First-principles data

Calculations on C$_{26}$H$_{40}$P$_2$ (P$\bar{1}$) with r2SCAN+rVV10 yield a C24 of 2.0 GPa, a C25 of -1.3 GPa, a C26 of 1.4 GPa, a C34 of 1.3 GPa, a C35 of 0.6 GPa and a C36 of -1.9 GPa.